{"compound": "interstitial H in a stack of monoclinic HfO2(010) between Mo(110) electrodes with 5.6 more O per nm²", "system": "7.8 Å from the electrode's outer plane at interface 1, in the monoclinic HfO2, 9.4×10¹³ per cm²", "method": "LAK", "remark": "one site in one model; another charge is nearly as low", "equilibrium defect charge state at the electrode's Fermi level [e]": -1, "change in the electrode's Bader electron count caused by the defect": -0.38, "charge state of the H atom by Bader charge partitioning [e]": -0.56}
{"compound": "F on O's site in a stack of monoclinic HfO2(010) between TiN(001) electrodes with 7.5 more O per nm²", "system": "7.4 Å from the electrode's outer plane at interface 1, in the monoclinic HfO2, at a site bonded to 3 Hf, 9.4×10¹³ per cm²", "method": "r²SCAN", "remark": "one site in one model", "equilibrium defect charge state at the electrode's Fermi level [e]": 1, "change in the electrode's Bader electron count caused by the defect": 0.35, "charge state of the F atom by Bader charge partitioning [e]": -0.81, "shortest bond length of the F atom, to Hf [angstrom]": 2.16}
{"compound": "oxygen vacancy in TiN(001)/amorphous Ta₂O₅/TiN(001) capacitor stack with 5.2 nm⁻² of additional oxygen", "system": "10.5 Å from the electrode's outer plane at interface 1, in the amorphous Ta2O5, at a site bonded to 2 Ta, 8.6×10¹³ per cm²", "method": "r²SCAN", "remark": "one site in one model", "equilibrium defect charge state at the electrode's Fermi level [e]": 2, "change in the electrode's Bader electron count caused by the defect": 0.59, "shortest distance across the vacancy, Ta-Ta [angstrom]": 3.51}
{"compound": "O vacancy in a stack of monoclinic HfO₂(010) sandwiched between W(110) electrodes, with an excess of 5.6 O per nm²", "system": "9.0 Å from the electrode's outer plane at interface 1, in the monoclinic HfO2, at a site bonded to 3 Hf, 9.4×10¹³ per cm²", "method": "HSE", "remark": "one site in one model; another charge is nearly as low", "equilibrium defect charge state at the electrode's Fermi level [e]": 0.00, "change in the electrode's Bader electron count caused by the defect": 0.00, "shortest distance across the vacancy, Hf-Hf [angstrom]": 3.28}
{"compound": "O vacancy in a stack of monoclinic HfO₂(001) sandwiched between TaC(001) electrodes", "system": "4.6 Å from the electrode's outer plane at interface 1, in the monoclinic HfO2, at a site bonded to 3 Hf, 7.5×10¹³ per cm²", "method": "r²SCAN", "remark": "one site in one model", "equilibrium defect charge state at the electrode's Fermi level [e]": 0.00, "change in the electrode's Bader electron count caused by the defect": -0.02, "shortest distance across the vacancy, Hf-Hf [angstrom]": 3.38}
{"compound": "an O vacancy in a stack of amorphous SiO2 between W(110) electrodes with 1.8 more O per nm²", "system": "7.5 Å from the electrode's outer plane at interface 1, in the amorphous SiO2, at a site bonded to 2 Si, 8.8×10¹³ per cm²", "method": "HSE", "remark": "one site in one model", "equilibrium defect charge state at the electrode's Fermi level [e]": 0.00, "change in the electrode's Bader electron count caused by the defect": 0.15, "shortest distance across the vacancy, Si-Si [angstrom]": 2.43}
{"compound": "O vacancy in a stack of orthorhombic Hf0.5Zr0.5O2 between W(001) electrodes with 6.0 more O per nm²", "system": "6.5 Å from the electrode's outer plane at interface 2, in the orthorhombic Hf0.5Zr0.5O2, at a site bonded to 1 Hf + 2 Zr, 7.5×10¹³ per cm²", "method": "LAK", "remark": "one site in one model", "equilibrium defect charge state at the electrode's Fermi level [e]": 2, "change in the electrode's Bader electron count caused by the defect": 0.85}
{"compound": "N_O in an amorphous-Al₂O₃ stack between TaN(001) electrodes carrying 4.8×10¹⁴ additional O per cm²", "system": "8.8 Å from the electrode's outer plane at interface 1, in the amorphous Al2O3, at a site bonded to 3 Al, 8.0×10¹³ per cm²", "method": "LAK", "remark": "one site in one model", "equilibrium defect charge state at the electrode's Fermi level [e]": -1, "change in the electrode's Bader electron count caused by the defect": -0.40, "charge state of the N atom by Bader charge partitioning [e]": -2.45}